Computed values

Compound, Space group, Method, Result
ilmenite-type CuVO3, R-3, r2SCAN, e⁻ polaron eff. mass 2.7 m_e
ZrIr, "P2₁/m, #11", r2SCAN, zz component of the Ir electric-field-gradient tensor in its principal axis system 8.10 ×10²¹ V/m²; EFG asymmetry (Ir) 0.31